Simulation summary

- Ag₂ZnSiSTe₃ (space group Cm): DFT (r2SCAN) ⟨dNN⟩ (Zn site, 4-fold coordination) 2.619 Å
- K₂CaZn₂Te₄ (space group C2/m): DFT (r2SCAN) ⟨dNN⟩ (Zn site, 4-fold coordination) 2.707 Å
- ZnCd5S4Se2 (space group Cm): DFT (r2SCAN) ⟨dNN⟩ (Zn site, 4-fold coordination) 2.443 Å
- PbZn4Te2Se3 (space group Cm): DFT (PBEsol) ⟨dNN⟩ (Zn site, 4-fold coordination) 2.539 Å
- Y₂ZnSi₂ (space group Immm): DFT (r2SCAN) (remark: doubtful: two programs disagree under PBEsol) ⟨dNN⟩ (Zn site, 4-fold coordination) 2.609 Å
- Au₂ZnSnSeTe₃ (space group Cm): DFT (PBEsol) ⟨dNN⟩ (Zn site, 4-fold coordination) 2.612 Å
- PbZn₂SeTe₂ (space group Cm): DFT (r2SCAN) ⟨dNN⟩ (Zn site, 4-fold coordination) 2.591 Å
- Zn₃Hg₃Se₂S₄ (space group Cm): hybrid DFT (HSE06) ⟨dNN⟩ (Zn site, 4-fold coordination) 2.425 Å
- Cu₂ZnIn₂Se₃S₂ (space group Cm): DFT (r2SCAN) ⟨dNN⟩ (Zn site, 4-fold coordination) 2.437 Å
- ZnCd2O3 (space group Cc): DFT (r2SCAN) ⟨dNN⟩ (Zn site, 4-fold coordination) 1.975 Å
- Zn8S6TeSe (space group Pm): DFT (r2SCAN) ⟨dNN⟩ (Zn site, 4-fold coordination) 2.391 Å
- Li2ZnGeS2Se2 (space group C2): DFT (r2SCAN) ⟨dNN⟩ (Zn site, 4-fold coordination) 2.420 Å